{"formula": "HfMn2As2", "sg": "I4/mmm", "case": "-1% biaxial strain in the (110) plane", "xc": "DFT (PBEsol)", "electronic DOS in a window of about ±0.2 eV centered on the Fermi energy [states/eV per atom]": 0.774, "energy relative to the unstrained structure [meV/atom]": 2.228, "direction-averaged in-plane stress σip (positive for tension) [GPa]": -2.518}
{"formula": "La2Au3AlSn4", "sg": "P-4m2", "xc": "DFT (PBEsol)", "electronic DOS in a window of about ±0.2 eV centered on the Fermi energy [states/eV per atom]": 0.283}
{"formula": "CuZr", "sg": "R-3m", "xc": "DFT (r2SCAN)", "electronic DOS in a window of about ±0.2 eV centered on the Fermi energy [states/eV per atom]": 1.016, "average Fermi velocity [10⁵ m/s]": 4.122}
{"formula": "Sc3GeN", "sg": "Pm-3m", "case": "at 12 GPa", "xc": "rev-vdW-DF2", "electronic DOS in a window of about ±0.2 eV centered on the Fermi energy [states/eV per atom]": 0.530}